Calculations on V_O near the a-Al2O3/a-InGaZn4O7 interface (1.0 Å deep in the a-InGaZn4O7 layer measured from interface 1, bonded to 1 Al, 2 Ga and 1 Zn) with HISS (remark: one site in one model; a metastable level in HSE06; not converged with the cell's size; the same calculation in HSE06 missed its lab check) yield a transition level above valence band of amorphous InGaZn4O7 (+1/0) of 2.27 eV.
Calculations on interstitial H near the a-HfO2/a-InGaZn4O7 interface (site in a-InGaZn4O7 at 1.6 Å from interface no. 2, bound to 1 O in the +1 state and to 1 Hf plus 2 Zn in the -1 state) with r2SCAN (remark: one site in one model; one charge is only metastable; its depth differs with its charge; the same calculation in HSE06 missed its lab check) yield a transition level above valence band of amorphous InGaZn4O7 (+1/-1) of 2.80 eV.